{"compound": "InGa₂AlO₆(112̄0) surface", "space_group": "R3̄", "system": "slab thickness = 10.3 Å", "method": "HSE06 hybrid DFT", "specific surface energy [J/m2]": 1.24}
{"compound": "BaZnAl3", "space_group": "I-4m2", "system": "(100) surface, 11.2 Å film", "method": "r2SCAN+SOC", "remark": "doubtful: it includes the strain energy of another functional's geometry", "specific surface energy [J/m2]": 0.86}
{"compound": "Ba₂Rh(112̄0) surface", "space_group": "P3̄m1", "system": "slab thickness = 6.6 Å", "method": "HSE06 hybrid DFT", "remark": "doubtful: it includes the strain energy of another functional's geometry", "specific surface energy [J/m2]": 0.36}
{"compound": "TaCu₅(110) surface", "space_group": "P4/mmm", "system": "slab thickness = 7.7 Å", "method": "r2SCAN+D3(BJ)-ATM+SOC", "remark": "doubtful: it includes the strain energy of another functional's geometry", "specific surface energy [J/m2]": 2.25}
{"compound": "Ag2In5Sn", "space_group": "Cm", "system": "(010) surface, 6.4 Å film", "method": "HSE06 hybrid DFT", "remark": "doubtful: it includes the strain energy of another functional's geometry", "specific surface energy [J/m2]": 0.31}
{"compound": "In₃GaPAs₃(010) surface", "space_group": "Cm", "system": "slab thickness = 6.3 Å", "method": "DFT (PBEsol)", "specific surface energy [J/m2]": 0.62}
{"compound": "TlMnCl₃(001) surface", "space_group": "Pnma", "system": "slab thickness = 7.2 Å", "method": "r2SCAN+rVV10", "specific surface energy [J/m2]": 0.26}
{"compound": "TaFe", "space_group": "Pm-3m", "system": "(110) surface, 10.7 Å film", "method": "SCAN+rVV10", "remark": "doubtful: it includes the strain energy of another functional's geometry", "specific surface energy [J/m2]": 2.98}
{"compound": "BaNiF6", "space_group": "R-3m", "system": "(11-20) surface, 3.7 Å film", "method": "r2SCAN+rVV10", "specific surface energy [J/m2]": 0.43}
{"compound": "LiO", "space_group": "Pnma", "system": "(001) surface, 12.3 Å film", "method": "MACE-MPA-0 (machine-learned potential)", "specific surface energy [J/m2]": 0.81}
{"compound": "Hf₂CN(100) surface", "space_group": "P4/nmm", "system": "slab thickness = 9.7 Å", "method": "HSE03+SOC", "remark": "doubtful: it includes the strain energy of another functional's geometry", "specific surface energy [J/m2]": 3.52}
{"compound": "SrCa₅Mg₄(110) surface", "space_group": "P4/mmm", "system": "slab thickness = 8.4 Å", "method": "SevenNet-l3i5 (machine-learned potential)", "specific surface energy [J/m2]": 0.34}
{"compound": "BiCoO₃(001) surface", "space_group": "Pnma", "system": "slab thickness = 10.6 Å", "method": "DFT (PBEsol)", "remark": "doubtful: this method may have relaxed the cell to another structure than the given one", "specific surface energy [J/m2]": 1.00}
{"compound": "ScRhCuAl(110) surface", "space_group": "F4̄3m", "system": "slab thickness = 6.5 Å", "method": "DFT (PBEsol)", "specific surface energy [J/m2]": 1.54}
{"compound": "YInSnBr₆(112̄0) surface", "space_group": "P312", "system": "slab thickness = 14.8 Å", "method": "DFT (PBEsol)", "specific surface energy [J/m2]": 0.18}
{"compound": "TaVN(112̄0) surface", "space_group": "P3m1", "system": "slab thickness = 4.5 Å", "method": "r2SCAN+SOC", "remark": "doubtful: it includes the strain energy of another functional's geometry", "specific surface energy [J/m2]": 2.91}
{"compound": "Sc₄IrCoNi₂(112̄0) surface", "space_group": "R3̄m", "system": "slab thickness = 4.4 Å", "method": "BLYP", "remark": "doubtful: it includes the strain energy of another functional's geometry", "specific surface energy [J/m2]": 1.20}
{"compound": "Sc₂Ti₂Sn₂O(100) surface", "space_group": "I4/mmm", "system": "slab thickness = 8.2 Å", "method": "DFT (PBEsol)", "specific surface energy [J/m2]": 1.53}
{"compound": "AgCu6", "space_group": "Immm", "system": "(010) surface, 7.0 Å film", "method": "DFT (PBEsol)", "specific surface energy [J/m2]": 1.69}
{"compound": "TiCoAl2", "space_group": "R3m", "system": "(11-20) surface, 7.1 Å film", "method": "MACE-MPA-0 (machine-learned potential)", "specific surface energy [J/m2]": 1.40}
{"compound": "CaSb", "space_group": "P63/mmc", "system": "(10-10) surface, 8.2 Å film", "method": "DFT (PBEsol)", "remark": "doubtful: the cells may differ in a second way, such as a distortion that only some of them made, so their differences needn't come from the stated change", "specific surface energy [J/m2]": 0.52}
{"compound": "Zr2Ti3C5", "space_group": "Immm", "system": "(001) surface, 7.9 Å film", "method": "PET-OMAD-S (machine-learned potential)", "specific surface energy [J/m2]": 3.41}
{"compound": "AlBN2", "space_group": "P-4m2", "system": "(100) surface, 12.6 Å film", "method": "vdW-DF3-opt2", "remark": "doubtful: it includes the strain energy of another functional's geometry", "specific surface energy [J/m2]": 2.13}
{"compound": "MnNi₅(101̄0) surface", "space_group": "P6̄2m", "system": "slab thickness = 11.1 Å", "method": "r2SCAN meta-GGA", "specific surface energy [J/m2]": 2.50}
{"compound": "Nb₅Ru₃(110) surface", "space_group": "P4/mmm", "system": "slab thickness = 9.0 Å", "method": "DFT (PBEsol)", "specific surface energy [J/m2]": 2.36}
{"compound": "Pb₄SnSe₂Te₃(100) surface", "space_group": "I4mm", "system": "slab thickness = 6.7 Å", "method": "DFT (PBEsol)", "specific surface energy [J/m2]": 0.45}
{"compound": "Cs₂AuCdO(010) surface", "space_group": "P2₁/m", "system": "slab thickness = 4.9 Å", "method": "SevenNet-0 (machine-learned potential)", "specific surface energy [J/m2]": 0.12}
{"compound": "MgBi2O6", "space_group": "P42/mnm", "system": "(001) surface, 9.8 Å film", "method": "PET-OMat-S (machine-learned potential)", "specific surface energy [J/m2]": 1.49}
{"compound": "Ti₂TaMo₃(110) surface", "space_group": "P4mm", "system": "slab thickness = 6.7 Å", "method": "r2SCAN meta-GGA", "specific surface energy [J/m2]": 2.47}
{"compound": "Ta₃WMn₂(101) surface", "space_group": "P4/mmm", "system": "slab thickness = 11.7 Å", "method": "MACE-MPA-0 (machine-learned potential)", "specific surface energy [J/m2]": 2.95}
{"compound": "RbK₂P(110) surface", "space_group": "Fm3̄m", "system": "slab thickness = 11.2 Å", "method": "DFT-LDA", "remark": "doubtful: it includes the strain energy of another functional's geometry", "specific surface energy [J/m2]": 0.33}
{"compound": "Zn₃SSeTe(100) surface", "space_group": "Imm2", "system": "slab thickness = 8.1 Å", "method": "rVV10", "remark": "doubtful: it includes the strain energy of another functional's geometry", "specific surface energy [J/m2]": 0.45}